DFT results

With PBE, we obtain for Ta_V^{×} in O6 Ta2 V1 (P4_2/mnm) (36-atom simulation cell) a mean outward shift of the defect site's first shell of neighbours of -0.052 Å and a largest shift of a host atom of 0.079 Å. Calculations on a neutral Ga-on-Sb antisite (site 2 of 2) in Ga5P2AsSb2 (Cm) (30-atom cell) with PBEsol yield a mean outward shift of the defect site's first shell of neighbours of -0.158 Å and a largest shift of a host atom of 0.216 Å. With PBEsol, we obtain for V_O^{×} (next to 1 Ti) in Ba2 O6 Ti1 Zr1 (P4mm) (30-atom simulation cell) a mean outward shift of the defect site's first shell of neighbours of 0.404 Å and a largest shift of a host atom of 0.404 Å. Calculations on V_Mo^{×} (next to 6 Se) in Mo3 S4 Se4 W1 (P3m1) (36-atom simulation cell) with PBE+D3(BJ) yield a mean outward shift of the defect site's first shell of neighbours of -0.104 Å and a largest shift of a host atom of 0.116 Å. Calculations on V_Mo^{×} in molybdenite (molybdenum disulfide) (P6_3/mmc) (biaxially strained by +2.4% in the (0001) plane, cell of 24 atoms) with PBE+D3(BJ) yield a mean outward shift of the defect site's first shell of neighbours of 0.020 Å and a largest shift of a host atom of 0.048 Å. Calculations on V_In^{×} in In1 Pt6 Sb1 (P4/mmm) (32-atom simulation cell) with PBE yield a mean outward shift of the defect site's first shell of neighbours of -0.080 Å and a largest shift of a host atom of 0.110 Å. With PBE, we obtain for V_Sn^{×} in ordered Sn0.5Ge0.5 (F-43m) (32-atom simulation cell) a mean outward shift of the defect site's first shell of neighbours of -0.506 Å and a largest shift of a host atom of 0.506 Å. Calculations on V_Si^{×} (site 1 of 4) in ordered Ge0.375Si0.625 (Amm2) (32-atom simulation cell) with PBEsol yield a mean outward shift of the defect site's first shell of neighbours of -0.295 Å and a largest shift of a host atom of 0.413 Å. Calculations on Sb_Al^{×} in ordered In0.5Al0.5Sb (P-4m2) (32-atom simulation cell) with r2SCAN yield a mean outward shift of the defect site's first shell of neighbours of 0.267 Å and a largest shift of a host atom of 0.268 Å. Calculations on V_N^{×} (next to 3 Ta and 3 W) in N3 Ta1 W2 (P-6m2) (24-atom simulation cell) with PBE yield a mean outward shift of the defect site's first shell of neighbours of -0.019 Å and a largest shift of a host atom of 0.068 Å. With r2SCAN, we obtain for Ge_Sc^{×} (site 2 of 2) in Ge1 Sc2 Te4 (I-4m2) (35-atom simulation cell) a mean outward shift of the defect site's first shell of neighbours of 0.026 Å and a largest shift of a host atom of 0.203 Å. Calculations on Hf_Zr^{×} in Hf1 N1 Zr1 (Pmn2_1) (24-atom simulation cell) with r2SCAN yield a mean outward shift of the defect site's first shell of neighbours of -0.026 Å and a largest shift of a host atom of 0.027 Å.